Calculated properties

thermal ALD of RhSi on Si-terminated MnP-type RhSi(011) (axes b < a < c) from Rh(acac)(CO)2, then SiH2I2, doses: 10 Pa for 2 s then 100 Pa for 10 s, with 5 s purges, acac: acetylacetonate
functional: a mean-field microkinetic model on optB88-vdW//rev-vdW-DF2 (worse than guessing on published processes)
remark: this model missed its lab check; growth from the precursor alone may be false; the precursor already loosens a ligand as it lands; the model has no sink for the precursor's carbon, so any that stays limits growth; some by-products' volatility is assumed; no growth of RhSi, with solid SiO2 favoured; that may be false, as this functional puts deposition too far uphill
net Rh growth per cycle at 300 °C: 0.00 atoms/nm²
net Si growth per cycle at 300 °C: 0.00 atoms/nm²